Computed values

| compound | system | theory | remark | interatomic Cl-Zn distance in the activated complex (bond made by the reaction) [Å] | interatomic Si-F distance in the activated complex (bond made by the reaction) [Å] | Si-Cl separation at the saddle point (bond broken in the reaction) [Å] | F-Zn separation at the saddle point (bond broken in the reaction) [Å] | lower bound on the imaginary frequency of the first-order saddle point [cm^-1] |
|---|---|---|---|---|---|---|---|---|
| fluorinated hexagonal wurtzite (P6_3mc) ZnO(10-10) with 11.9 F/nm² | ligand transfer F* + SiCl4 → Cl* + SiFCl3, which hands Cl to a top Zn atom (originally bonded to 4 F and 1 O; already with 1 Cl in place of as many F), lateral cell area of 1.34 nm² | r2SCAN+rVV10 | the surface is metastable, as it has a lower form | 3.25 | 1.94 | 2.18 | 2.06 | 37 |